crystal, symmetry, method, remark, piezoelectric strain coefficient (d31) [pC/N], piezoelectric strain coefficient (d32) [pC/N], piezoelectric strain coefficient (d33) [pC/N], piezoelectric strain coefficient (d35) [pC/N]
Ba3SrN2F2, Cm, r²SCAN, signs depend on the cell's orientation, -19.6, -11.4, 34.7, 95.3
MgCdS2, Cm, r²SCAN, signs depend on the cell's orientation, -2.3, 5.3, -3.0, 6.3